Computed values

| compound | symmetry | functional | remark | result | experiment |
|---|---|---|---|---|---|
| cubic copper vanadium selenide (110)/tetragonal tin dioxide (100) | - | r2SCAN+rVV10 | - | ideal work of separation (W$_{sep}$) 0.769 J/m2; shortest interfacial contact distance 1.90 Å; interface dipole potential step ΔV -1.42 eV | - |
| tetragonal tin(100)/hexagonal Zr$_{5}$Si$_{3}$(10$\bar{1}$0) | - | r2SCAN+rVV10 | - | ideal work of separation (W$_{sep}$) 2.60 J/m2; shortest interfacial contact distance 2.92 Å; contact potential V$_{c}$ 0.526 eV | - |
| tetragonal molybdenum disilicide (001)/orthorhombic Cu$_{2}$HgSiSe$_{4}$(010) | - | r2SCAN+rVV10 | this method failed a lab check: work of separation | ideal work of separation (W$_{sep}$) 0.972 J/m2 | - |
| cubic ruthenium aluminide (111)/cubic barium fluoride (111) Schottky contact | - | r2SCAN+rVV10 with HSE06 band edges | this method failed a lab check: a barrier's change between two metals on one substrate | barrier height Φ$_{Bn}$ 2.94 eV; barrier height Φ$_{Bp}$ 5.89 eV | - |
| hexagonal Mo$_{2}$GaC(10$\bar{1}$2)/rhombohedral barium hexafluoronickelate(IV) (11$\bar{2}$0) Schottky contact | - | r2SCAN+rVV10 with HSE06 band edges | this method failed a lab check: a barrier's change between two metals on one substrate | barrier height Φ$_{Bn}$ 0.484 eV; barrier height Φ$_{Bp}$ 3.50 eV | - |
| Pnma Cr3C(010) on Im-3m Mo(110) | - | r2SCAN+rVV10 | - | ideal work of separation (W$_{sep}$) 6.13 J/m2; shortest interfacial contact distance 2.42 Å; contact potential V$_{c}$ -0.393 eV | - |
| tetragonal PdHg(101)/cubic copper(100), lattice match 2 | - | r2SCAN+rVV10 | - | ideal work of separation (W$_{sep}$) 2.77 J/m2; shortest interfacial contact distance 2.57 Å; contact potential V$_{c}$ 0.118 eV | - |
| cubic aluminum arsenide (110)/tetragonal copper indium sulfide (110) heterointerface | - | r2SCAN+rVV10 with HSE06 band edges | - | barrier height for holes going from the film to the substrate 0.211 eV; barrier height for electrons going from the substrate to the film 1.00 eV | - |
| tetragonal Zr$_{3}$Si(110)/hexagonal magnesium(0001) | - | r2SCAN+rVV10 | - | ideal work of separation (W$_{sep}$) 2.19 J/m2; shortest interfacial contact distance 3.01 Å; contact potential V$_{c}$ -0.121 eV | - |
| hexagonal niobium disilicide (10$\bar{1}$0)/orthorhombic silver copper sulfide (010) | - | r2SCAN+rVV10 | - | shortest interfacial contact distance 2.42 Å; interface dipole potential step ΔV -1.68 eV | - |
| cubic yttrium oxide (110)/cubic sodium telluride (110) | - | r2SCAN+rVV10 | - | ideal work of separation (W$_{sep}$) 0.851 J/m2; shortest interfacial contact distance 2.35 Å; interface dipole potential step ΔV -1.27 eV | - |
| cubic lead sulfide (110)/tetragonal barium titanate (100) | - | r2SCAN+rVV10 | - | ideal work of separation (W$_{sep}$) 0.903 J/m2; shortest interfacial contact distance 2.48 Å; interface dipole potential step ΔV -0.351 eV | - |
| P63mc AlN(10-10) on C2/c BiVO4(110), fit 3 | - | r2SCAN+rVV10 | - | ideal work of separation (W$_{sep}$) 1.64 J/m2; shortest interfacial contact distance 1.81 Å; interface dipole potential step ΔV 0.632 eV | - |
| orthorhombic BaPd(010)/cubic boron phosphide (110) | - | r2SCAN+rVV10 | this method failed a lab check: work of separation | ideal work of separation (W$_{sep}$) 1.20 J/m2 | - |
| cubic ZrRu(110)/cubic Co$_{2}$MnSi(110) | - | r2SCAN+rVV10 | - | ideal work of separation (W$_{sep}$) 4.17 J/m2; shortest interfacial contact distance 2.58 Å; contact potential V$_{c}$ -0.466 eV | - |
| cubic sodium selenide (111)/cubic indium phosphide (110) | - | r2SCAN+rVV10 | - | ideal work of separation (W$_{sep}$) 0.370 J/m2; shortest interfacial contact distance 2.67 Å; interface dipole potential step ΔV -1.90 eV | - |
| I4/mcm Ta2Si(211) on F-43m ZnTe(100) | - | r2SCAN+rVV10 | this method failed a lab check: work of separation | ideal work of separation (W$_{sep}$) 1.79 J/m2 | - |
| C2/c SrGeO3(100) on P63/mmc YCuO2(10-10), fit 2 | - | r2SCAN+rVV10 | - | ideal work of separation (W$_{sep}$) 0.785 J/m2; shortest interfacial contact distance 2.32 Å; interface dipole potential step ΔV -1.52 eV | - |
| cubic zinc sulfide (110)/cubic ScNiBi(110) heterointerface | - | r2SCAN+rVV10 with HSE06 band edges | - | barrier height for holes going from the film to the substrate -2.41 eV; barrier height for electrons going from the substrate to the film 0.790 eV | - |
| hexagonal AuSn(10$\bar{1}$0)/tetragonal barium titanate (100) Schottky contact | - | r2SCAN+rVV10 with HSE06 band edges | this method failed a lab check: a barrier's change between two metals on one substrate | barrier height Φ$_{Bn}$ 0.128 eV; barrier height Φ$_{Bp}$ 3.16 eV | - |
| monoclinic niobium ditelluride (20$\bar{1}$)/cubic copper(110), lattice match 3 | - | r2SCAN+rVV10 | - | ideal work of separation (W$_{sep}$) 1.37 J/m2; shortest interfacial contact distance 2.46 Å; contact potential V$_{c}$ 0.469 eV | - |
| hexagonal potassium phosphide (0001)/tetragonal barium titanate (100) heterointerface | - | r2SCAN+rVV10 with HSE06 band edges | - | barrier height for holes going from the film to the substrate 2.94 eV; barrier height for electrons going from the substrate to the film 0.533 eV | - |
| ZnO | F$\bar{4}$3m, no. 216 | r²SCAN | - | ΔE$_{f}$ -1.63 eV atom⁻¹ | ZnO (P63mc): formation enthalpy -348.28 kJ/mol (298.15 K) |
| orthorhombic calcium stannate (001)/cubic barium stannate (110) heterointerface | - | r2SCAN+rVV10 with HSE06 band edges | - | barrier height for holes going from the film to the substrate -0.0264 eV; barrier height for electrons going from the substrate to the film 1.60 eV | - |